Calculated properties

Crystal & Symmetry & System & Method & Remark & Result \\
\hline
CoPdAu$_2$In & P3m1 & -2% uniaxial strain parallel to [0001] & PBEsol & - & density of states within about 0.4 eV of the Fermi energy 0.939 states/eV per atom; maximum atom-resolved spin moment 1.878 Bohr magnetons; strain energy per atom 4.126 meV/atom; longitudinal stress in uniaxial tension (+) or compression (−) -3.826 GPa \\
Sr$_2$Ni$_2$SiGe$_5$ & Amm2 & - & MACE-MPA-0 (machine-learned potential) & without LO-TO splitting & top zone-centre optical mode 289 1/cm \\